Crystal & Case & Functional & Remark & Result \\
\hline
oxygen vacancy in a TaN(001)/m-HfO$_{2}$(001)/TaN(001) electrode stack & 1.9 Å from the outermost atomic plane of the electrode at interface 2, coordinated by 2 Hf and 1 Ta, 7.5×10¹³ cm⁻² & LAK & one site in one model; includes another atom's leaving its site; unstable Bader basins & ΔN$_{Bader}$ of the electrode due to the defect (positive for electrons gained) 0.96 \\
La_Hf substitutional defect in the TiN(001)/m-HfO$_{2}$(010)/TiN(001) heterostructure & 2.8 Å from the outer electrode plane, interface 1, nearest neighbours 7 O, 9.4×10¹³ per cm² & LAK & one site in one model & ΔN$_{Bader}$ of the electrode due to the defect (positive for electrons gained) -0.43; Bader charge of the La atom 2.16 e \\